Simulation summary

TiCo2Mn (space group Fm-3m), (110) surface, 8.0 Å film by RPBE (remark: doubtful) -> electronic density of states near the Fermi level (within about 0.2 eV) 0.671 states/eV per atom, near-EF spin polarization 0.23 %, highest spin moment of any atom 3.273 μB
K2Au3 intermetallic, (100)-oriented film, with a thickness of about 7 Å by r²SCAN+D4 (remark: doubtful) -> electronic density of states near the Fermi level (within about 0.2 eV) 0.351 states/eV per atom
CaHfNP(11-20) slab (space group R3m), 3.5 Å thick film by GGA-PBE -> surface formation energy 0.7 J/m^2
Fe2Co3 (space group I4/mmm) by GGA-PBEsol -> electronic density of states near the Fermi level (within about 0.4 eV) 0.808 states/eV per atom, near-EF spin polarization -60.62 %, highest spin moment of any atom 2.715 μB
Mg6As3Bi (space group R-3m) by GGA-PBE -> electronic density of states near the Fermi level (within about 0.4 eV) 0.168 states/eV per atom
PtAl2 intermetallic (space group I4/mmm), silver-on-platinum substitution, biaxial ε∥ = +1% on (001), doping level 1/8 by GGA-PBE -> electronic density of states near the Fermi level (within about 0.4 eV) 0.396 states/eV per atom
indium gallium telluride In3GaTe4 (space group Cmcm) by r²SCAN -> computed band gap 0.3 eV
bcc Mo(110) slab, 15.7 Å thick film by GGA-PBE -> surface formation energy 2.9 J/m^2; vs experiment: Mo (Im-3m): mean surface energy = 1.96 J/m² (at melting point)
W2Si3Ge (space group Amm2), (010) surface, 4.6 Å film by GGA-PBE (remark: doubtful) -> electronic density of states near the Fermi level (within about 0.2 eV) 0.783 states/eV per atom
gallium aluminum phosphide GaAlP2 (space group Cm), neutral vacant phosphorus site (site 3 of 6), relative to the pure elements, supercell of 36 atoms by LDA (remark: doubtful: it includes the strain energy of another functional's geometry) -> energy of formation 4.2 eV
magnesium zinc telluride MgZnTe2 (space group R3m), (11-20) slab, 6.6 Å thick film by LDA -> electron affinity 3.8 eV
gallium aluminum oxide GaAlO3 (space group R-3), (11-20) slab, 7.4 Å thick film by GGA-PBE -> ionization potential (IP) 7.0 eV